Simulation summary

orthorhombic FeO4RhZn (Imma, #74), at 600 K
functional: r2SCAN+U
a-axis phonon thermal conductivity κ_ph: 11 W m-1 K-1
lattice thermal conductivity along the b axis: 13 W m-1 K-1
c-axis lattice thermal conductivity: 9.6 W m-1 K-1

L11 CuPt (R-3m, #166)
functional: r²SCAN
relative change in cell parameter a (%) for a relative volume change of 1%: 0.31
Δc/c_0 in percent at a ΔV/V_0 of 1%: 0.37

K2NdP5O15 (Cc)
functional: r²SCAN
optical dielectric constant: 2.50
lattice contribution to the permittivity ε_latt: 4.92
index of refraction: 1.58
optical anisotropy Δn: 0.019
sub-gap reflectivity R: 0.050
electronic polarizability α_e: 25.8 Å³ per formula unit

orthorhombic copper barium tin selenide (BaCu2SnSe4) (Ama2, #40)
functional: r2SCAN + spin-orbit coupling
remark: The undoped crystal's own electrons and holes change the coefficient by 10 μV/K or more up to 10¹⁹ per cm³ at 900 K, and the second set's often at heavier doping and lower temperature too. Those values, of which some even have their sign reversed, hang on the gap, and on giving electrons and holes the same relaxation time. r2SCAN usually makes a gap too narrow. HSE06 gives these bands a gap of 1.50 eV
S (undoped, 600 K): -488 μV/K
S (undoped, 900 K): -306 μV/K

BiMnSbO6 (P-31c)
functional: r2SCAN+U
F_vib(50 K): 69 meV per atom
F_vib(100 K): 67 meV per atom
F_vib(200 K): 58 meV per atom
F_vib(298 K): 41 meV per atom
F_vib(600 K): -44 meV per atom
F_vib(1000 K): -212 meV per atom

zavaritskite (bismuth oxyfluoride) (P4/nmm, #129)
functional: r²SCAN
formation energy per atom: -1.9 eV atom⁻¹

orthorhombic palladium tetrafluoride (PdF4) (Fdd2, #43)
functional: r²SCAN
remark: signs depend on the cell's orientation
ionic contribution to the electro-optic coefficient r51: -1.21 pm/V
ionic contribution to the electro-optic coefficient r13: -0.60 pm/V
ionic contribution to the electro-optic coefficient r42: -1.17 pm/V
ionic contribution to the electro-optic coefficient r23: -0.49 pm/V
ionic contribution to the electro-optic coefficient r33: -1.00 pm/V

tetragonal Ba2CuO6W (I4/mmm, #139), at 600 K
functional: r²SCAN
a-axis κ_ph within one 100 nm crystallite: 2.6 W m-1 K-1
single-grain lattice thermal conductivity κ_l (b axis, 100 nm grain): 2.6 W m-1 K-1
intragranular κ_lat along the c axis (grain size 100 nm): 1.6 W m-1 K-1

orthorhombic BaGaNO (Pca2_1, #29)
functional: r²SCAN
remark: signs depend on the cell's orientation
Pockels tensor component r33: 2.76 pm/V
Pockels tensor component r42: -2.18 pm/V
Pockels tensor component r13: -1.03 pm/V
Pockels tensor component r23: -0.53 pm/V
Pockels tensor component r51: -0.47 pm/V

triclinic AsS4Y (P-1, #2), at 300 K
functional: r2SCAN+rVV10
median group velocity of heat-carrying phonons along the direction of highest thermal conductivity: 1.8 km s⁻¹
median τ of heat-carrying phonons along the κ_max direction: 14 ps

tetragonal Co2GaNb2Sb (I-42d, #122), free holes
functional: r2SCAN + spin-orbit coupling
remark: The undoped crystal's own electrons and holes change the coefficient by 10 μV/K or more up to 10¹⁹ per cm³ at 900 K, and the second set's often at heavier doping and lower temperature too. Those values hang on the gap, and on giving electrons and holes the same relaxation time. HSE06 gives these bands a gap of 1.22 eV
Seebeck coefficient S at room temperature and doping concentration 1e+18 cm⁻³: 504 μV/K
Seebeck coefficient S at room temperature and doping concentration 1e+19 cm⁻³: 311 μV/K
Seebeck coefficient S at room temperature and doping concentration 1e+20 cm⁻³: 147 μV/K
Seebeck coefficient S at room temperature and doping concentration 1e+21 cm⁻³: 105 μV/K

gamma-lithium iron(III) oxide
functional: r2SCAN+U
volume per atom: 9 A^3/atom